When interstitial C at the coincidence interface of C54 TiSi2(001) with Ta-terminated WC-type TaN(0001) (most stable site, one solute atom per 1.38 nm², matched at 7:19 surface cells, rotated by 4.2°, TaN strained by -1.2% and -1.8%, with a the shortest axis and c the longest) is calculated with r²SCAN (remark: an idealized interface, with no sites tried inside the TaN; the host has moments that may be an artifact), the distance between the carbon solute and its closest silicon neighbor is 1.88 Å, the distance between the carbon solute and its closest tantalum neighbor is 2.16 Å, the distance between the carbon solute and its closest titanium neighbor is 2.37 Å, the C solute charge from Bader analysis is -2.47 e and the atomic volume of the C solute (Voronoi) is 9.6 Å^3.

We ran r²SCAN on interstitial C at the coincidence interface of tetragonal MoSi2(110) with β-Si3N4(0001) (most stable site, one solute atom per 0.53 nm², matched at 3:1 surface cells, rotated by 29.9°, Si3N4 strained by 3.1% and 2.8%) (remark: an idealized interface, with no sites tried inside the Si3N4) and found that its distance between the carbon solute and its closest silicon neighbor is 1.85 Å, its distance between the carbon solute and its closest molybdenum neighbor is 2.12 Å, its C solute charge from Bader analysis is -2.27 e, its Hirshfeld magnetic moment of the carbon solute is 0.00 μ_B and its atomic volume of the C solute (Voronoi) is 9.8 Å^3.

We ran r²SCAN on C occupying an interstitial site at the coincidence-site-lattice (CSL) interface of tetragonal WSi2(110) and WC-structured TaN(0001) with Ta termination (lowest-energy site, one solute atom per 0.71 nm², 4:9 surface unit cell match, twist angle 0.2°, TaN strain 3.1% and 2.3%) (remark: an idealized interface, with no sites tried inside the TaN) and found that its distance between the carbon solute and its closest silicon neighbor is 1.94 Å, its distance between the carbon solute and its closest tantalum neighbor is 2.04 Å, its distance between the carbon solute and its closest tungsten neighbor is 2.10 Å, its C solute charge from Bader analysis is -2.02 e and its atomic volume of the C solute (Voronoi) is 10.1 Å^3.